Computed values

We ran DFT (r2SCAN) on orthorhombic CoPdNiSi6 (Imm2, orthorhombic) (uniaxial [010] strain of +1.6%, laterally clamped) and found that its average DOS within approximately ±0.2 eV of the Fermi level is 0.150 states/eV per atom, its energy difference ΔE with respect to the unstrained lattice is 2.256 meV per atom and its uniaxial tensile stress (negative in compression) is 3.292 GPa.
We ran DFT-PBE on orthorhombic LiAg3Pd2H4 (Amm2, orthorhombic) (under uniaxial strain of -1% in the [100] direction) and found that its average DOS within approximately ±0.2 eV of the Fermi level is 0.135 states/eV per atom, its energy difference ΔE with respect to the unstrained lattice is 0.233 meV per atom and its uniaxial tensile stress (negative in compression) is -0.539 GPa.